Simulation summary

r2SCAN gives neutral interstitial calcium (Ca_i) in orthorhombic CaYZn10 (space group Pmmm) (24-atom supercell, referenced to the pure elements) a formation energy of 2.75 eV.
LDA predicts that neutral interstitial nitrogen (N_i) in cubic Ti4P3 (space group I-43d) (P-rich limit, 28-atom supercell) (remark: doubtful: it includes the strain energy of another functional's geometry) has a formation energy of 0.19 eV.
LDA gives a monoclinic K2PbSSe(010) slab (space group P2_1/m) (slab thickness = 10.8 Å) an electron affinity of 2.75 eV.
r2SCAN predicts that the (110) surface of Ba3ZnN2O (space group P4/mmm) (11.5 Å film) has a surface energy of 0.39 J/m2.